Calculated properties

Formula	Symmetry	Case	Theory	Remark	Result
ZrTaC2	R-3m, rhombohedral	substitutional boron impurity at the carbon site (BC), 1/14 substitution	RPBE	-	density of states within about 0.4 eV of the Fermi level 0.275 states/eV per atom
Ta4NbVN6	P3, trigonal	-	DFT-PBEsol	-	density of states within about 0.4 eV of the Fermi level 0.190 states/eV per atom; energy of mixing from Ta5VN6 and Nb5VN6 in the P-6 structure -4.626 meV/atom
BaPtP	P213, cubic	-	PW91	-	density of states within about 0.4 eV of the Fermi level 0.389 states/eV per atom
Ta2TiC3	P-3m1, trigonal	neutral tantalum vacancy (VTa), 24-atom supercell	DFT-PBE	-	density of states within about 0.4 eV of the Fermi level 0.264 states/eV per atom
HfNbS4	P-3m1, trigonal	neutral sulfur vacancy (VS) (next to 3 Hf), 24-atom supercell	DFT-r2SCAN	-	density of states within about 0.4 eV of the Fermi level 0.482 states/eV per atom
BaPd2PAs	P4mm, tetragonal	substitutional strontium impurity at the barium site (SrBa), 25% Sr-doped	DFT-PBEsol	doubtful	density of states within about 0.4 eV of the Fermi level 0.399 states/eV per atom
MoCrC2	P63/mmc, hexagonal	-	DFT-PBE	-	density of states within about 0.4 eV of the Fermi level 0.372 states/eV per atom
R8 germanium	-	-	RPBE	-	density of states within about 0.4 eV of the Fermi level 0.135 states/eV per atom
Si6C5Ge	Pmm2, orthorhombic	substitutional boron impurity at the carbon site (BC) (site 3 of 3), 20% B-doped	DFT (LDA)	-	density of states within about 0.4 eV of the Fermi level 0.062 states/eV per atom
MgAl2	P-3m1, trigonal	neutral aluminum antisite on the magnesium site (AlMg), 27-atom supercell	DFT (LDA)	doubtful	density of states within about 0.4 eV of the Fermi level 0.372 states/eV per atom
Y2Pt2SiTe	R3m, rhombohedral	neutral yttrium vacancy (VY) (10-fold site), 24-atom supercell	DFT-PBEsol	-	density of states within about 0.4 eV of the Fermi level 0.320 states/eV per atom
Ti2HfCN2	I4/mmm	neutral Ti vacancy, 30-atom cell	DFT-PBE	-	density of states within about 0.4 eV of the Fermi level 0.280 states/eV per atom